First-principles data

According to r2SCAN, NbWB3 (Cmcm, #63) has a color coordinate L* of 85, a CIELAB a* of -1, a CIE 1976 b* coordinate of 8 and a C* of 8.
At the r²SCAN+rVV10 level, TaS5 (P21/m, #11) shows a color coordinate L* of 63, a CIELAB a* of 0.00, a CIE 1976 b* coordinate of 7 and a C* of 7.
According to r2SCAN, cubic Laves phase YbFe2 (Fd-3m) has a color coordinate L* of 81, a CIELAB a* of -4, a CIE 1976 b* coordinate of 4 and a C* of 5.
At the r2SCAN level, Nb4CoNi (I422, #97) shows a color coordinate L* of 82, a CIELAB a* of 1, a CIE 1976 b* coordinate of 2 and a C* of 3.
According to r2SCAN, L12 NbRu3 (Pm-3m, #221) has a color coordinate L* of 82, a CIELAB a* of 0.00, a CIE 1976 b* coordinate of -9 and a C* of 9.
According to r2SCAN, LaY5Al6 (Immm, #71) has a color coordinate L* of 83, a CIELAB a* of 1, a CIE 1976 b* coordinate of 0.00 and a C* of 1.
According to r²SCAN+rVV10, RhSbTe4 (P2/m, #10) has a color coordinate L* of 84, a CIELAB a* of -1, a CIE 1976 b* coordinate of -1 and a C* of 1.
According to r²SCAN+rVV10, Y2BiSb (R-3m, #166) has a color coordinate L* of 69, a CIELAB a* of 1, a CIE 1976 b* coordinate of 0.00 and a C* of 1.
According to r2SCAN, FeRh4Zn2Ge (P4/mmm, #123) has a color coordinate L* of 78, a CIELAB a* of 1, a CIE 1976 b* coordinate of -3 and a C* of 3.
According to r2SCAN, La2MgRh4Ga3 (P-4m2, #115) has a color coordinate L* of 79, a CIELAB a* of -1, a CIE 1976 b* coordinate of -2 and a C* of 3.
According to r2SCAN, La2MgSn (Fm-3m, #225) has a color coordinate L* of 78, a CIELAB a* of 1, a CIE 1976 b* coordinate of -5 and a C* of 5.
According to r2SCAN, LaMgSi3 (Cmcm, #63) has a color coordinate L* of 76, a CIELAB a* of 3, a CIE 1976 b* coordinate of 4 and a C* of 5.
According to r2SCAN, LaNiIn (Pnma, #62) has a color coordinate L* of 79, a CIELAB a* of -2, a CIE 1976 b* coordinate of 1 and a C* of 2.
At the r2SCAN level, WFeRhIr (I-4m2, #119) shows a color coordinate L* of 81, a CIELAB a* of -1, a CIE 1976 b* coordinate of 1 and a C* of 2.
According to r²SCAN+rVV10, PdZr6Cl15 (Im-3m, #229) has a color coordinate L* of 47, a CIELAB a* of 2, a CIE 1976 b* coordinate of -12 and a C* of 12.
According to r²SCAN+rVV10, La2Y3ScTe6 (C2/m, #12) has a color coordinate L* of 52, a CIELAB a* of 19, a CIE 1976 b* coordinate of 14 and a C* of 23.
According to r2SCAN, Sr2Pd3Zn5 (Ibam, #72) has a color coordinate L* of 88, a CIELAB a* of -2, a CIE 1976 b* coordinate of 10 and a C* of 10.
According to r2SCAN, HfTiAuN (Cmcm, #63) has a color coordinate L* of 77, a CIELAB a* of 2, a CIE 1976 b* coordinate of 2 and a C* of 3.
According to r2SCAN, SrZn2InGe (I4mm) has a color coordinate L* of 78, a CIELAB a* of -1, a CIE 1976 b* coordinate of -6 and a C* of 6.
At the r²SCAN+rVV10 level, La4GeP2S (P2/m) shows a color coordinate L* of 61, a CIELAB a* of 3, a CIE 1976 b* coordinate of -2 and a C* of 4.
According to r2SCAN, MgPd3 (Fm-3m, #225) has a color coordinate L* of 82, a CIELAB a* of 0.00, a CIE 1976 b* coordinate of 7 and a C* of 7.
At the r2SCAN level, Ca8RhIn2 (C2/m, #12) shows a color coordinate L* of 79, a CIELAB a* of 0.00, a CIE 1976 b* coordinate of 4 and a C* of 4.
At the r2SCAN level, TaMoCo (Ima2, #46) shows a color coordinate L* of 83, a CIELAB a* of 0.00, a CIE 1976 b* coordinate of 4 and a C* of 4.
According to r2SCAN, HfTaGa (Ima2, #46) has a color coordinate L* of 75, a CIELAB a* of 3, a CIE 1976 b* coordinate of -2 and a C* of 4.
According to r2SCAN, Ca2RuPtSn4 (Amm2, #38) has a color coordinate L* of 75, a CIELAB a* of -2, a CIE 1976 b* coordinate of -3 and a C* of 4.
At the r2SCAN level, MgAgAuAl (F-43m, #216) shows a color coordinate L* of 85, a CIELAB a* of 0.00, a CIE 1976 b* coordinate of -8 and a C* of 8.
According to r²SCAN+rVV10, NaAu2Sb2 (C2/m, #12) has a color coordinate L* of 72, a CIELAB a* of 3, a CIE 1976 b* coordinate of -3 and a C* of 4.
According to r2SCAN, Co4Ni4Ir (I4/mmm) has a color coordinate L* of 85, a CIELAB a* of 1, a CIE 1976 b* coordinate of 1 and a C* of 1.
According to r2SCAN, Ca2Pd5Ga2Al (P4/mbm, #127) has a color coordinate L* of 82, a CIELAB a* of 0.00, a CIE 1976 b* coordinate of 10 and a C* of 10.
According to r2SCAN, Sc3Zn3Ga2 (Cmcm, #63) has a color coordinate L* of 76, a CIELAB a* of 3, a CIE 1976 b* coordinate of 7 and a C* of 7.
According to r²SCAN+rVV10, LiYbBi (Pnma, #62) has a color coordinate L* of 68, a CIELAB a* of -1, a CIE 1976 b* coordinate of -6 and a C* of 6.
At the r2SCAN level, LaYRhCu (Amm2) shows a color coordinate L* of 76, a CIELAB a* of 4, a CIE 1976 b* coordinate of 1 and a C* of 4.